First-principles data

Q: What does r²SCAN+rVV10 give for TiSe3 (Cmcm, no. 63)?
A: The enthalpy of formation is -0.95 eV atom⁻¹.